Tl3Mn2VF9 (P-3m1) by r2SCAN+U -> mean Bader charge (Tl) 0.88 e, mean Bader charge (Mn) 1.65 e, mean Bader charge (V) 1.62 e, mean Bader charge (F) -0.84 e
ZnIrRhV (F4̄3m) by r²SCAN -> calculated band gap 0.00 eV
Sn₂Pt₂AcLi (P3̄m1) by r²SCAN -> plasma frequency 4.93 eV, rms Fermi velocity 6.22 ×10⁵ m/s, resistivity times mean free path 14.1 ×10⁻¹⁶ Ω m², lowest plasma frequency 2.55 eV, highest plasma frequency 5.76 eV, resistivity times mean free path along best axis 11.0 ×10⁻¹⁶ Ω m²
ordered Hg₀.₂₅Zn₀.₇₅Te (Pmn2₁) by r2SCAN+rVV10 -> hole mass (along a) 0.50 m_e, hole mass (along b) 0.67 m_e, hole mass (along c) 1.0 m_e
Pd₂Ni₅Co (Immm) by r²SCAN -> mean Bader charge (Co) 0.18 e, mean Bader charge (Ni) 0.05 e, mean Bader charge (Pd) -0.21 e
Ni₄NdB (P6/mmm) by r²SCAN -> colour CIELAB (L*) 82, colour CIELAB (a*) 1, colour CIELAB (b*) 5, colour CIELAB (C*) 5
Pt₃YO₆ (Cmmm) by r²SCAN -> absorption of a small sphere in water (400 to 700 nm) 12 μm²/μm³, absorption of a small sphere in water (700 to 1350 nm) 4.4 μm²/μm³
NpPuCl5 (P21/m) by r2SCAN+rVV10 -> nearest neighbours (Np–Cl) 2.79 Å, nearest neighbours (Pu–Cl) 2.85 Å
Ni₂LaAsN (Cmcm) by r²SCAN -> unscreened plasma energy of free electrons 3.16 eV, least unscreened plasma energy over polarisations 2.87 eV, lowest plasmon 15.11 eV, sunlight absorbed by an opaque piece 49 %, daylight through a 10 nm film 39 %, width of hyperbolic range 0.00 eV
Ni₂EuGe₂ (I4/mmm) by r²SCAN -> mean Bader basin volume (Eu) 18.4 Å³, mean Bader basin volume (Ni) 14.2 Å³, mean Bader basin volume (Ge) 18.8 Å³
Bi6NpO12 (R-3) by r2SCAN+U -> magnetisation 0.038 T
Ga₂Ta₂Hf (P4/mbm) by r²SCAN -> nearest neighbours (Ga–Ga) 2.48 Å, nearest neighbours (Ta–Ga) 2.65 Å, nearest neighbours (Hf–Ga) 2.78 Å
barium hexafluorozirconate (R3̄m) by r²SCAN -> mean Bader charge (Ba) 1.79 e, mean Bader charge (Zr) 2.87 e, mean Bader charge (F) -0.78 e
WZn7 (Fm-3m) by r²SCAN -> states at Fermi level with spin-orbit coupling 0.24 per eV per atom, cohesive energy with spin-orbit coupling 2.17 eV/atom
Ga₂Zr₅Sb₂ (Cmce) by r²SCAN -> states at the Fermi level 0.70 per eV per atom
InAg₂La₂ (Cmmm) by r²SCAN -> mean Bader basin volume (La) 24.6 Å³, mean Bader basin volume (Ag) 25.4 Å³, mean Bader basin volume (In) 33.6 Å³
ordered Sc₂Sn₀.₅Si₀.₅C (P6̄m2) by r²SCAN -> field gradient Vzz (Sn) -38.6 ×10²¹ V/m², field gradient's asymmetry (Sn) 0.00, field gradient Vzz (Si) -10.1 ×10²¹ V/m², field gradient's asymmetry (Si) 0.00, field gradient Vzz (C) 0.49 ×10²¹ V/m², field gradient's asymmetry (C) 0.00
CrGeS3 (R-3) by r2SCAN+rVV10 -> electrons per atom (filled shells, Cr 3d) 4.7, band centre from the valence band top (filled shells, Cr 3d) -1.95 eV, electrons per atom (filled shells, Ge 4s) 1.2, band centre from the valence band top (filled shells, Ge 4s) -9.44 eV, electrons per atom (filled shells, Ge 4p) 2.3, electrons per atom (filled shells, S 3p) 4.5
CaFe2Ga2C (P4/mmm) by r²SCAN -> electrons per atom (filled shells, Fe 3d) 6.7, band centre from the Fermi level (filled shells, Fe 3d) -2.94 eV, electrons per atom (filled shells, Ga 4s) 1.3, band centre from the Fermi level (filled shells, Ga 4s) -7.20 eV, electrons per atom (filled shells, Ga 4p) 2.5, band centre from the Fermi level (filled shells, Ga 4p) -3.12 eV
WYGe₃ (P6₃/mmc) by r²SCAN -> states at Fermi level with spin-orbit coupling 0.23 per eV per atom
Ti₂YBa₃O₉ (P3̄m1) by r²SCAN -> plasma frequency 1.28 eV, rms Fermi velocity 1.64 ×10⁵ m/s, resistivity times mean free path 51.6 ×10⁻¹⁶ Ω m², lowest plasma frequency 0.74 eV, highest plasma frequency 1.48 eV, resistivity times mean free path along best axis 38.9 ×10⁻¹⁶ Ω m²
EuMnFeCmO6 (F-43m) by r2SCAN+U -> volume 11.3 Å³/atom
Ru₂BiLaO₇ (Imma) by r²SCAN -> states at Fermi level with spin-orbit coupling 0.20 per eV per atom
TiMn2C (P4/nmm) by r²SCAN -> field gradient Vzz (Ti) 3.61 ×10²¹ V/m², field gradient's asymmetry (Ti) 0.00, quadrupole coupling size (Ti) 21.6 MHz, highest NQR line (Ti) 4.62 MHz, field gradient Vzz (C) -0.19 ×10²¹ V/m², field gradient's asymmetry (C) 0.00